DFT results

compound  symmetry  method  remark  highest Γ-point phonon frequency [cm⁻¹]
MgMoO4  C2/c  r2SCAN+rVV10  without LO-TO splitting  937
Sm(OH)2Cl  Pnma  DFT-r2SCAN  without LO-TO splitting  3733
ZrNbO4F  P2221  DFT-r2SCAN  without LO-TO splitting  894
BaFe2P2  I4/mmm  DFT-r2SCAN  without LO-TO splitting  353
Ba2Gd2Si4O13  C2/c  DFT-r2SCAN  without LO-TO splitting  1059
BiGaSeO6  P-31c  DFT-r2SCAN  without LO-TO splitting  711
ScAsS3  Pnma  r2SCAN+rVV10  without LO-TO splitting  388
YZnF5  C2/c  DFT-r2SCAN  without LO-TO splitting  555